GeAs2 (germanium diarsenide) [Pnma, No. 62] was studied in HSE06+D3 (remark: relaxed again to a volume 9% smaller than its try's), where its frequency of the highest optical mode at Γ calculated with the HSE06 hybrid functional, neglecting LO–TO splitting equals 321 1/cm, its fraction of the total IR intensity in the strongest line (HSE06) equals 44 %, its HSE06 IIR of the most intense line equals 113 km/mol per formula unit, its summed intensity of all IR-active modes per unit volume with the HSE06 hybrid functional equals 3.93 km/mol per Å³ and its ν (strongest IR line, HSE06) equals 262 1/cm.

Within r2SCAN, for the best-conducting or the mean polarisation, CaSc3O2N2 [R-3m, No. 166] is found to have a photon energy at which the interband ε2 reaches 1 for the best-conducting or the mean polarization of 0.66 eV and an Epl of the lowest plasmon mode (best-conducting or average polarization) of 2.03 eV.

P2S3 (diphosphorus trisulfide) [P2_1, No. 4] was studied in r2SCAN+rVV10, where its total magnetic moment per atom equals 0.00 μB per atom.

Within r2SCAN+rVV10, NaCuAl2Te4 [I-4, No. 82] is found to have a shear elastic modulus of 13 GPa and a Young's modulus E of 35 GPa.

The (110) surface of rutile SnO2 [P42/mnm] was studied in r2SCAN, where its surface energy equals 1.35 J m-2.

Within a thermal average over PBEsol's bands (fitted to HSE06's), PdO2 (palladium dioxide) [P-3m1, No. 164] (carriers: holes) is found to have a hole transport effective mass m*σ from HSE06 bands of 2.371 m₀.

Within r2SCAN, a (101) slab of La3YW4B16 [Pm, No. 6] (remark: may be polar) is found to have a surface energy of 2.22 J m-2.

BaBeI4 [Pnma, No. 62] was studied in r2SCAN+rVV10, where its mass density equals 4.48 g/cc, its formation energy with respect to competing phases equals 36 meV per atom and its E_coh equals 3.30 eV atom⁻¹.